When WDyO4Cl in C2/m is calculated with HSE06, the optical dielectric constant is 3.23, the RI is 1.80, the birefringence Δn is 0.097, the sub-bandgap reflectance is 0.081 and the electronic polarizability is 12.3 Å³ per formula unit.
When LaGeSbO6 in P312 is calculated with HSE06, the optical dielectric constant is 3.52, the RI is 1.88, the birefringence Δn is 0.061, the sub-bandgap reflectance is 0.093 and the electronic polarizability is 13.0 Å³ per formula unit.
When anatase TiO2 in I41/amd is calculated with HSE06, the optical dielectric constant is 5.32, the RI is 2.31, the birefringence Δn is 0.065, the sub-bandgap reflectance is 0.156 and the electronic polarizability is 4.82 Å³ per formula unit. In experiments on it, the electronic permittivity is 6.25 (anatase, single crystal, from square of refractive index), the refractive index is 2.5 (anatase) and the size of the birefringence is 0.073 (anatase, at 589 nm).
We ran HSE06 on Cu3NiO9P2 in P21/c and found that its optical dielectric constant is 3.52, its RI is 1.88, its birefringence Δn is 0.075, its sub-bandgap reflectance is 0.093 and its electronic polarizability is 17.3 Å³ per formula unit.
We ran HSE06 on α-AlF3 and found that its optical dielectric constant is 1.91, its RI is 1.38, its birefringence Δn is 0.002, its sub-bandgap reflectance is 0.026 and its electronic polarizability is 2.38 Å³ per formula unit. When it is measured, the refractive index is 1.376.
When inverse spinel Ga2NiO4 in Imma is calculated with r²SCAN+U and HSE06, the optical dielectric constant is 3.90, the ε_ionic is 6.00, the RI is 1.97, the birefringence Δn is 0.016, the sub-bandgap reflectance is 0.107 and the electronic polarizability is 8.28 Å³ per formula unit.
We ran r²SCAN on LaMgON in Pca21 and found that its optical dielectric constant is 5.25, its ε_ionic is 16.2, its RI is 2.29, its birefringence Δn is 0.199, its sub-bandgap reflectance is 0.154 and its electronic polarizability is 8.80 Å³ per formula unit.
We ran r²SCAN and HSE06 on Cr2MnSe4 in Fd-3m and found that its optical dielectric constant is 8.77, its ε_ionic is 2.00, its RI is 2.96, its birefringence Δn is 0.000, its sub-bandgap reflectance is 0.245 and its electronic polarizability is 26.1 Å³ per formula unit.
We ran r²SCAN+U+rVV10 and HSE06 on C4H8MnN2O6 in C2/c and found that its optical dielectric constant is 2.42, its ε_ionic is 2.27, its RI is 1.56, its birefringence Δn is 0.200, its sub-bandgap reflectance is 0.047 and its electronic polarizability is 15.6 Å³ per formula unit.
When BaBi6O20P4 in P-1 is calculated with HSE06, the optical dielectric constant is 3.98, the RI is 2.00, the birefringence Δn is 0.058, the sub-bandgap reflectance is 0.110 and the electronic polarizability is 51.8 Å³ per formula unit.
When ZnCoAl4O8 in F-43m is calculated with HSE06, the optical dielectric constant is 3.23, the RI is 1.80, the birefringence Δn is 0.000, the sub-bandgap reflectance is 0.081 and the electronic polarizability is 13.5 Å³ per formula unit.
When SrBaSi in Pnma is calculated with r²SCAN, the optical dielectric constant is 14.3, the ε_ionic is 12.7, the RI is 3.78, the birefringence Δn is 0.128, the sub-bandgap reflectance is 0.338 and the electronic polarizability is 21.2 Å³ per formula unit.